Task: estimate the r2SCAN result for the (100) facet of tetragonal CaRuCoSi2 (I-4m2) (8.0 Å film).
Answer: E_vac − EF 4.25 eV